DFT results

Compound & System & Functional & Remark & ΔHr at 298 K [eV] \\
\hline
reaction Ru(cymene)(chd)(g) + 43 O3(g) → Ru(s) + 16 CO2(g) + 43 O2(g) + 11 H2O(g) & chd: 1,3-cyclohexadiene, cymene: p-cymene & ωB97M(2) with measured sublimation enthalpies & the same calculation in ωB97M-V missed its lab check & -171.65 \\